According to DD-PBE0 on HSE06 geometries, interstitial H next to interstitial H in monoclinic HfO2 in P21/c (charge +1, spin 1/2, about C1 symmetry, nucleus: O with 4 Hf at 2.12 to 2.28 Å, 2.13 Å from the atom with the most spin) (remark: this charge is never the stable one) has an isotropic ¹⁷O hyperfine coupling a of -1.82 MHz, an axial ¹⁷O hyperfine coupling b (A∥ = a + 2b) of -6.90 MHz, a quadrupole coupling eQVzz/h of ¹⁷O of -0.40 MHz and a net spin on the atom (in its Voronoi cell) of 0.085 electrons.
According to DD-PBE0 on HSE06 geometries, a fluorine–vacancy defect pair (F_O–V_Ga) in beta-Ga2O3 in C2/m (charge 0, spin 1, on the Ga site with 4 O at a mean 1.84 Å and the O site with 3 Ga at a mean 1.91 Å, about C1 symmetry, nucleus: O with 3 Ga at 1.86 to 2.01 Å, 4.91 Å from the atom with the most spin) has an isotropic ¹⁷O hyperfine coupling a of -28.2 MHz, an axial ¹⁷O hyperfine coupling b (A∥ = a + 2b) of -40.5 MHz and a net spin on the atom (in its Voronoi cell) of 0.498 electrons.
According to PBEsol on HSE06 geometries, aluminum replacing hafnium (Al_Hf) in HfZrO4 in Pc (polar orthorhombic phase, Hf and Zr in alternate (001) planes, charge +1, spin 1, about C1 symmetry, nucleus: O with 2 Zr at 2.04 to 2.16 Å and 1 Hf at 2.05 Å, 2.72 Å from the atom with the most spin) (remark: a lower, rearranged state exists) has an isotropic ¹⁷O hyperfine coupling a of -4.46 MHz, an axial ¹⁷O hyperfine coupling b (A∥ = a + 2b) of -5.53 MHz, a quadrupole coupling eQVzz/h of ¹⁷O of -1.84 MHz and a net spin on the atom (in its Voronoi cell) of 0.069 electrons.
According to DD-PBE0 on HSE06 geometries, an arsenic–carbon defect pair (As_Si–C_O) in α-quartz SiO2 in P3_221 (charge 0, spin 1/2, about C1 symmetry, nucleus: O with 2 Si at 1.60 to 1.61 Å, 2.87 Å from the atom with the most spin) has an isotropic ¹⁷O hyperfine coupling a of -4.52 MHz, an axial ¹⁷O hyperfine coupling b (A∥ = a + 2b) of -3.15 MHz, a quadrupole coupling eQVzz/h of ¹⁷O of -4.90 MHz and a net spin on the atom (in its Voronoi cell) of 0.018 electrons.
At the PBEsol on HSE06 geometries level, a vacancy of Si next to interstitial O in 4H-SiC in P63mc (4H polytype, charge +1, spin 1/2, on the hexagonal site of Si, about Cs symmetry, nucleus: O with 3 C at 1.65 to 1.66 Å, part of the defect, 2.6 Å from the atom with the most spin) (remark: a lower, rearranged state exists) shows an isotropic ¹⁷O hyperfine coupling a of -123 MHz, an axial ¹⁷O hyperfine coupling b (A∥ = a + 2b) of -3.34 MHz, a quadrupole coupling eQVzz/h of ¹⁷O of 13.8 MHz and a net spin on the atom (in its Voronoi cell) of 0.046 electrons.
According to HSE06 hybrid DFT, interstitial Zr in monoclinic ZrO2 in P21/c (charge +3, spin 1/2, about C1 symmetry, nucleus: O with 4 Zr at 2.05 to 2.25 Å, 2.05 Å from the atom with the most spin) has an isotropic ¹⁷O hyperfine coupling a of -0.59 MHz, an axial ¹⁷O hyperfine coupling b (A∥ = a + 2b) of -3.76 MHz, a quadrupole coupling eQVzz/h of ¹⁷O of -1.58 MHz, a field-gradient asymmetry η of 0.76, a net spin on the atom (in its Voronoi cell) of 0.029 electrons and a net p spin on the atom (in its PAW sphere) of 0.010 electrons.
According to r2SCAN on HSE06 geometries, As on Al's site in alpha-Al2O3 in R-3c (charge +1, spin 1/2, about C3 symmetry, nucleus: O with 3 Al at 1.87 to 1.99 Å and 1 As at 1.93 Å, 1.93 Å from the atom with the most spin, mean of 3 alike) (remark: this charge is never the stable one; in a test radical the isotropic part was over 25% off the all-electron value) has an isotropic ¹⁷O hyperfine coupling a of -110 MHz and an axial ¹⁷O hyperfine coupling b (A∥ = a + 2b) of -24.2 MHz.
According to r2SCAN on HSE06 geometries, magnesium replacing titanium (Mg_Ti) in rutile (TiO2) (charge -1, spin 1/2, about Cs symmetry, nucleus: O with 3 Ti at 1.93 to 1.99 Å, 2.72 Å from the atom with the most spin, mean of 2 alike) (remark: this charge is never the stable one; in a test radical the isotropic part was over 25% off the all-electron value) has an isotropic ¹⁷O hyperfine coupling a of -9.27 MHz and an axial ¹⁷O hyperfine coupling b (A∥ = a + 2b) of -6.88 MHz.